DFT results

1. gas-phase bond fission of MoOF3 yielding MoF3 + O: ωB97M-V//ωB97X-D3(BJ) (remark: not checked against measurements) bond dissociation energy (BDE) at 0 K 5.80 eV
2. gas-phase dissociation SiH(OEt)3 → SiH(OEt)2 + OEt: PBE0-D3(BJ)//ωB97X-D3(BJ) (remark: not checked against measurements; a structure keeps a stray imaginary mode) bond dissociation energy (BDE) at 0 K 4.89 eV
3. gas-phase bond fission of CBrI yielding CI + Br: ωB97M-V//ωB97X-D3(BJ) (remark: not checked against measurements) bond dissociation energy (BDE) at 0 K 2.68 eV
4. gas-phase bond fission of NHCl2 yielding NHCl + Cl: ωB97M-V//ωB97X-D3(BJ) (remark: not checked against measurements) bond dissociation energy (BDE) at 0 K 2.03 eV
5. gas-phase dissociation SnMe2(iPr) → SnMe(iPr) + CH3: ωB97M-V//ωB97X-D3(BJ) (remark: not checked against measurements) bond dissociation energy (BDE) at 0 K 1.74 eV
6. Fe + Cl dissociation channel of the isolated FeCl molecule: CCSD(T)//ωB97X-D3(BJ) (remark: not checked against measurements; a ground state's spin is unsure) bond dissociation energy (BDE) at 0 K 3.45 eV
7. gas-phase dissociation InMe2(StBu) → InMe(StBu) + CH3: PBE0-D3(BJ)//ωB97X-D3(BJ) (remark: not checked against measurements) bond dissociation energy (BDE) at 0 K 2.54 eV
8. gas-phase dissociation CuCl(NMe3) → Cu(NMe3) + Cl: ωB97M-V//ωB97X-D3(BJ) (remark: not checked against measurements) bond dissociation energy (BDE) at 0 K 5.03 eV
9. the gas-phase dissociation InF3(OMe2) → InF2(OMe2) + F: PBE0-D3(BJ)//ωB97X-D3(BJ) (remark: not checked against measurements) bond dissociation energy (BDE) at 0 K 4.55 eV
10. the gas-phase dissociation ReO2 → ReO + O: CCSD(T)//ωB97X-D3(BJ) (remark: not checked against measurements; a ground state's spin is unsure; lacks the spin-orbit correction) bond dissociation energy (BDE) at 0 K 6.80 eV
11. dissociation of gaseous RhI(CO)2 into RhI(CO) and CO: r2SCAN-D4//ωB97X-D3(BJ) (remark: not checked against measurements; a ground state's spin is unsure) bond dissociation energy (BDE) at 0 K 2.29 eV
12. As + O dissociation channel of the isolated AsO molecule: ωB97M-V//ωB97X-D3(BJ) (remark: not checked against measurements) bond dissociation energy (BDE) at 0 K 4.85 eV
13. the gas-phase dissociation MoF5 → MoF4 + F: r2SCAN-D4//ωB97X-D3(BJ) (remark: not checked against measurements) bond dissociation energy (BDE) at 0 K 4.35 eV
14. gas-phase dissociation SiMe3(NH2) → SiMe3 + NH2: ωB97M-V//ωB97X-D3(BJ) (remark: not checked against measurements) bond dissociation energy (BDE) at 0 K 4.72 eV
15. gas-phase dissociation Ru(C6H6)(cod) → Ru(C6H6) + cod, cod: 1,5-cyclooctadiene: PBE0-D3(BJ)//ωB97X-D3(BJ) (remark: not checked against measurements) bond dissociation energy (BDE) at 0 K 3.62 eV
16. the gas-phase dissociation SbH2 → SbH + H: PBE0-D3(BJ)//ωB97X-D3(BJ) (remark: not checked against measurements) bond dissociation energy (BDE) at 0 K 2.56 eV
17. gas-phase dissociation Ru(allyl)Cl(CO) → Ru(allyl)(CO) + Cl: PBE0-D3(BJ)//ωB97X-D3(BJ) (remark: not checked against measurements) bond dissociation energy (BDE) at 0 K 3.97 eV
18. gas-phase bond fission of MnBr2 yielding MnBr + Br: B2GP-PLYP-D3(BJ)//ωB97X-D3(BJ) (remark: not checked against measurements) bond dissociation energy (BDE) at 0 K 3.90 eV
19. gas-phase bond fission of COCl2 yielding ClCO + Cl: B2GP-PLYP-D3(BJ)//ωB97X-D3(BJ) (remark: not checked against measurements) bond dissociation energy (BDE) at 0 K 3.17 eV
20. gas-phase dissociation TiEtCl → TiCl + C2H5: CCSD(T)//ωB97X-D3(BJ) (remark: not checked against measurements) bond dissociation energy (BDE) at 0 K 2.70 eV
21. gas-phase dissociation ZrCl3(acac) → ZrCl2(acac) + Cl, acac: acetylacetonato: r2SCAN-D4//ωB97X-D3(BJ) (remark: not checked against measurements) bond dissociation energy (BDE) at 0 K 4.11 eV
22. the gas-phase dissociation GeHF2Cl → GeF2Cl + H: CCSD(T)//ωB97X-D3(BJ) (remark: not checked against measurements) bond dissociation energy (BDE) at 0 K 3.60 eV
23. gas-phase bond fission of SiHFI2 yielding SiHFI + I: PBE0-D3(BJ)//ωB97X-D3(BJ) (remark: not checked against measurements) bond dissociation energy (BDE) at 0 K 3.13 eV
24. Fe + S dissociation channel of the isolated FeS molecule: r2SCAN-D4//ωB97X-D3(BJ) (remark: not checked against measurements) bond dissociation energy (BDE) at 0 K 3.91 eV
25. the gas-phase dissociation BMe(NMe2) → BMe + NMe2: B2GP-PLYP-D3(BJ)//ωB97X-D3(BJ) (remark: not checked against measurements) bond dissociation energy (BDE) at 0 K 4.22 eV
26. gas-phase bond fission of TiH4 yielding TiH3 + H: r2SCAN-D4//ωB97X-D3(BJ) (remark: not checked against measurements) bond dissociation energy (BDE) at 0 K 2.43 eV
27. gas-phase bond fission of VO2F yielding VOF + O: B2GP-PLYP-D3(BJ)//ωB97X-D3(BJ) (remark: not checked against measurements) bond dissociation energy (BDE) at 0 K 6.19 eV
28. gas-phase bond fission of MoO2H yielding Mo(O)H + O: PBE0-D3(BJ)//ωB97X-D3(BJ) (remark: not checked against measurements) bond dissociation energy (BDE) at 0 K 6.24 eV
29. gas-phase bond fission of CuClBr yielding CuBr + Cl: ωB97M-V//ωB97X-D3(BJ) (remark: not checked against measurements; the double hybrid and the other functionals disagree) bond dissociation energy (BDE) at 0 K 2.52 eV
30. the gas-phase dissociation HfMe(OMe) → HfMe + OCH3: ωB97M-V//ωB97X-D3(BJ) (remark: not checked against measurements) bond dissociation energy (BDE) at 0 K 5.11 eV
31. gas-phase bond fission of ScCl2Br yielding ScCl2 + Br: r2SCAN-D4//ωB97X-D3(BJ) (remark: not checked against measurements) bond dissociation energy (BDE) at 0 K 4.64 eV
32. gas-phase bond fission of CHI2 yielding CHI + I: PBE0-D3(BJ)//ωB97X-D3(BJ) (remark: not checked against measurements; a ground state's spin is unsure) bond dissociation energy (BDE) at 0 K 2.75 eV